ωB97X-D3(BJ) gives the gas-phase reaction Mo(CO)5 + B(OH)(OSiH3)2 → MoH(OB(OSiH3)2)(CO)5 (second reactant: a molecular model of boron's hydroxyl; surface modeled: silica) (remark: the path may end in a higher isomer of the product) an interatomic distance of the former H–O bond in the product of 3.65 Å, a residual H···O Mayer bond order in the product after cleavage of that bond of 0.00 and a Mayer's bond order for the new molybdenum-hydrogen bond in the reaction product of 0.70.